Computed values

[r²SCAN+D3(BJ)] trigonal Hf3PtCu2Zn3 in P31m, point defect Cu_Hf^{×}, supercell size: 27 atoms: mean density of states in a window of roughly ±0.4 eV centred on E_F = 0.603 states/eV per atom
[MEAM (force field)] hexagonal TiNi3 in P63/mmc: volume = 12.1 Å^3/atom
[r²SCAN] orthorhombic Ba6Mg2In in Fmmm, (100) surface plane, 6.1 Å slab: mean density of states in a window of roughly ±0.2 eV centred on E_F = 1.007 states/eV per atom
[SevenNet-0 (machine-learned potential)] La4YAu5 in P4/mmm: elastic constant C44 = 10.52 GPa, Hill-averaged Poisson ratio = 0.424, polycrystalline P-wave velocity = 2.840 km s⁻¹, isotropic aggregate V_S = 1.032 km s⁻¹, θ_D from elastic constants = 117.4 K